reaction Ru(acac)3* + O* → Ru(acac)2* + CH3C(O)2CHC(CH3)O* on Ru(0001), acac: acetylacetonate / harmonic transition-state theory on r2SCAN+rVV10//rev-vdW-DF2 (remark: the same calculation in rev-vdW-DF2 missed its lab check on barriers; an adsorbed state has a lower form, perhaps behind a barrier; the saddle is only one stage's, and another may be higher; a lower minimum lies just before the saddle; DFT didn't follow the whole path) / lg(k_f/s⁻¹) at 200 °C, site-normalised, unit coverages: 1.9 / lg(k_f/s⁻¹) at 300 °C, site-normalised, unit coverages: 3.8 / lg(k_f/s⁻¹) at 400 °C, site-normalised, unit coverages: 5.2
*CF2O → *CF2 + *O over Mo(110) / harmonic transition-state theory on r2SCAN+rVV10//rev-vdW-DF2 (remark: the same calculation in rev-vdW-DF2 missed its lab check on barriers) / log₁₀ of the forward rate constant k_f (s⁻¹) at 200 °C: 11.4 / log₁₀ of the forward rate constant k_f (s⁻¹) at 300 °C: 11.7 / log₁₀ of the forward rate constant k_f (s⁻¹) at 400 °C: 11.9 / log10 of the reverse rate constant in s⁻¹ at 300 °C, per site at unit coverages: 1.9 / log10 of the reaction probability per gas-surface collision at 300 °C: 0.0